1. MoSiC2 (P63mc), neutral molybdenum vacancy, 32 atoms per supercell: PBE mean outward relaxation of the nearest neighbours around the defect 0.212 Å, max. displacement of host atoms 0.445 Å
2. Sc4SnO8 (C2/m), neutral O vacancy (next to 2 Sc and 1 Sn), 26-atom cell: PBEsol mean outward relaxation of the nearest neighbours around the defect -0.015 Å, max. displacement of host atoms 0.270 Å